DFT results

SevenNet-0 (machine-learned potential) gives Fe2PtPd in Cmmm (remark: without LO-TO splitting) a highest zone-center phonon frequency of 166 cm-1.

DFT (LDA) predicts that Al3RhN in Pm-3m (on the lattice of Fe3RhN) has a mean distance to the nearest neighbour of 2.004 Å and a mean distance from the Al site to its 2 nearest neighbours of 1.851 Å.

DFT-PBEsol gives GeTi$_{3}$O$_{8}$ in P312 (-3% uniaxial strain along [0001]) a calculated smallest direct gap of 3.640 eV.

DFT-PBEsol gives marcasite-type ruthenium diantimonide (+1.5% biaxial strain in the (100) plane) (remark: without LO-TO splitting) a highest zone-center phonon frequency of 241 cm-1.

DFT-PBEsol predicts that Pb$_{2}$TiSnO$_{6}$ in P4/mmm has a formation energy of -1.88 eV/atom.

DFT-PBEsol predicts that Mg$_{2}$CdZn$_{3}$O$_{6}$ in R3 (-1.2% uniaxial strain along [0001]) has a lattice constant a of 5.760 Å, a lattice constant c of 15.52 Å, a density of 5.063 g/cm³, a mean distance to the nearest neighbour of 1.980 Å, a shortest distance from Cd to its first shell of neighbours of 2.156 Å and a longest distance from Cd to its first shell of neighbours of 2.201 Å.

DFT-PBEsol predicts that a 2D sheet of SnSeTe has a density of states within about 0.2 eV of the Fermi level of 0.655 states/eV per atom.

MS2 predicts that Ge$_{2}$Si$_{5}$C$_{5}$ in Cm (at 16 GPa) has a calculated band gap of 0.00 eV.

DFT-PBEsol gives MgZnSi$_{2}$O$_{6}$ in Cm (-1% uniaxial strain along [010]) a mean electron effective mass of 0.38 m_e.

SCAN predicts that AlB$_{2}$N$_{2}$P in P3m1 has a formation energy of -0.75 eV/atom.

DFT-PBE predicts that hexagonal close-packed aluminum (-0.8% biaxial strain in the (0001) plane) has a lattice constant a of 2.834 Å, a lattice constant c of 4.711 Å, a density of 2.735 g/cm³, a mean distance to the nearest neighbour of 2.834 Å, a shortest distance from Al to its first shell of neighbours of 2.834 Å and a longest distance from Al to its first shell of neighbours of 2.868 Å. When unstrained Al (phase not stated) is measured, the density is 2.7 g/cm³ (293 K, cubic).

SevenNet-l3i5+D3(BJ) (machine-learned potential) predicts that Ag$_{2}$GaAlS$_{4}$ in C2 has a volume of 21.1 Å³/atom.